First-principles data

| Formula | System | Method | Remark | Infrared intensity (per cell, field normal to the surface) [km/mol] |
|---|---|---|---|---|
| Ge(110) covered with hydrogen except at the reacting site | band of the Ge-H stretch of GeH bonded to three Ge (2 modes per cell) beside the reacting site before the step Si2H6(g) → Si2H5* + H* (at two bonded surface atoms (bare Ge and bare Ge)), 1.4 nm² cell | GGA-PBEsol | not checked against measurements | 29 |